DFT results

## zinc-blende BN, C-vacancy pair (C_{B}–V_{B}), charge 0, spin 1, about Cs symmetry, nucleus: B with 4 N at 1.51 to 1.58 Å, 3.04 Å from the atom with the most spin, mean of 2 alike
r2SCAN on HSE06 geometries results
¹¹B quadrupolar coupling constant CQ: -0.50 MHz
∫(ρ↑ − ρ↓) dV over the atom's Voronoi cell: -0.009 electrons